- gallium zinc oxide (amorphous, 1 Ga per 1 Zn), O atom (bonded to 2 Ga and 1 Zn; 3.20 Å from the defect) at an O vacancy (charge 0; the missing O was bonded to 1 Ga and 3 Zn; nearest metals Zn at 1.6 Å, Zn at 1.6 Å, Zn at 1.9 Å, Ga at 2.2 Å and Ga at 3.2 Å): DFT-r2SCAN (remark: such values missed their lab check; a learned potential made the glass) NQCC C_Q for ¹⁷O 5.53 MHz, quadrupolar asymmetry parameter ηQ 0.16